{"formula": "HfO2:(Sc,F) in the polar Pca2₁ phase, 6.25% cation-site Sc and 3.12% anion-site F", "case": "zero external stress, single Hf30Sc2O62F2 SQS cell, concerted ferroelectric switching by O migration across the cation layers via Pbcm", "xc": "r2SCAN+rVV10", "remark": "this method missed its lab check; real films switch at far lower fields", "intrinsic coercive field from the maximum slope of the switching path, forward [MV/cm]": 17.0, "Ec (intrinsic, max. path slope, backward) [MV/cm]": 17.0}
{"formula": "polar Pca2₁ ZrO2 containing Al on 6.25% of cation sites together with compensating O-site vacancies on 1.56% of O sites", "case": "Zr30Al2O63 SQS (one configuration), (001) film strained biaxially by 0%, collective polarization reversal with role reversal of polar and spacer layers", "xc": "r2SCAN+rVV10", "remark": "this method missed its lab check; real films switch at far lower fields", "intrinsic coercive field from the maximum slope of the switching path, forward [MV/cm]": 4.8, "Ec (intrinsic, max. path slope, backward) [MV/cm]": 3.1}